{"formula": "LaGa2Ge2", "sg": "I4/mmm", "xc": "r2SCAN", "real permittivity ε′ at 633 nm": -8.0, "imaginary part of the dielectric function at 633 nm": 29}
{"formula": "Mg14NiFeO16", "sg": "No. 47", "xc": "HSE06", "computed band gap E_g [eV]": 3.70}
{"formula": "Y6NiIn2", "sg": "P-62m", "xc": "r2SCAN", "n(Y 4d) per atom summed over filled states": 2.0, "band center ε_4d − E_F of occupied Y states [eV]": -1.30, "n(Ni 3d) per atom summed over filled states": 8.8, "band center ε_3d − E_F of occupied Ni states [eV]": -1.90, "n(In 5s) per atom summed over filled states": 1.2, "band center ε_5s − E_F of occupied In states [eV]": -5.52}
{"formula": "NaCa3OsO6", "sg": "No. 167", "xc": "r2SCAN", "cohesion energy calculated with SO coupling [eV atom⁻¹]": 5.39}
{"formula": "GdMoO4Br", "sg": "No. 2", "xc": "r2SCAN", "shortest Mo–O distance [Å]": 1.74, "shortest Gd–O distance [Å]": 2.31, "shortest Gd–Br distance [Å]": 2.91}
{"formula": "DyNiGa4", "sg": "No. 63", "xc": "r2SCAN", "free-carrier plasma energy without interband screening [eV]": 4.82, "minimum Drude plasma frequency over polarization directions [eV]": 3.65, "lowest bulk plasmon energy [eV]": 14.66, "LSPR quality factor −ε′/ε″ (λ = 633 nm)": 0.12, "absorptance averaged over the solar spectrum in the opaque limit [%]": 36, "T_vis of a 10 nm film [%]": 17}
{"formula": "MoO2Cl2·H2O", "sg": "Pmn21", "xc": "r2SCAN+rVV10", "Pugh's ductility index (B/G)": 1.73, "longitudinal sound velocity [km s⁻¹]": 3.83, "shear sound velocity [km s⁻¹]": 2.19, "average acoustic velocity [km s⁻¹]": 2.43, "Debye temperature θ_D [K]": 294, "minimum lattice thermal conductivity [W/m-K]": 0.75}
{"formula": "PtSbS", "sg": "No. 198", "xc": "r2SCAN", "intensity reflection coefficient at 450 nm [%]": 41, "intensity reflection coefficient at 550 nm [%]": 40, "intensity reflection coefficient at 633 nm [%]": 33, "intensity reflection coefficient at 650 nm [%]": 33}
{"formula": "C6H4N3NaO3S", "sg": "P21/c", "xc": "r2SCAN+rVV10", "Pugh's ductility index (B/G)": 2.03, "longitudinal sound velocity [km s⁻¹]": 3.56, "shear sound velocity [km s⁻¹]": 1.94, "average acoustic velocity [km s⁻¹]": 2.17, "Debye temperature θ_D [K]": 284, "minimum lattice thermal conductivity [W/m-K]": 0.80}
{"formula": "C8H16N2O12Se2V2", "sg": "P-1", "xc": "r2SCAN+rVV10", "shortest N–H distance [Å]": 1.04, "shortest H–C distance [Å]": 1.09, "shortest C–O distance [Å]": 1.24, "shortest V–O distance [Å]": 1.60, "shortest O–Se distance [Å]": 1.69}
{"formula": "ZrS2", "sg": "P63mc", "xc": "r2SCAN+rVV10", "distance to the convex hull [meV per atom]": 0.0, "cohesive energy (E_coh) [eV atom⁻¹]": 5.84, "theoretical density [g/cc]": 3.72, "observed": "ZrS2 (P-3m1): cohesive energy = 5.98 eV per atom (heats of formation); ZrS2 (hexagonal, P-3m1): density = 3.82 g/cm³ (theoretical density)"}
{"formula": "Ta4Zn3", "sg": "No. 191", "xc": "r2SCAN", "interband imaginary permittivity ε″ at 0.5 eV": 63, "interband imaginary permittivity ε″ at 0.75 eV": 44, "interband imaginary permittivity ε″ at 1 eV": 41, "interband imaginary permittivity ε″ at 1.25 eV": 44, "interband imaginary permittivity ε″ at 1.5 eV": 31, "interband imaginary permittivity ε″ at 2 eV": 24}
{"formula": "CaYCu2", "sg": "P4/mmm", "xc": "r2SCAN", "dip position in the reflection spectrum [nm]": 440, "R at the reflectance dip [%]": 32}
{"formula": "ordered Ba0.5Sr0.5Cu", "sg": "No. 187", "xc": "r2SCAN+rVV10", "dip position in the reflection spectrum [nm]": 440, "R at the reflectance dip [%]": 41}
{"formula": "CuAsS2", "sg": "No. 148", "xc": "r2SCAN shifted to the HSE06 gap", "n(E ⊥ c) at 589 nm": 3.33, "refractive index along the c axis at 589 nm": 2.71}
{"formula": "Ti5Co4Pt", "sg": "No. 123", "xc": "r2SCAN", "volume per atom [Å3/atom]": 13.8}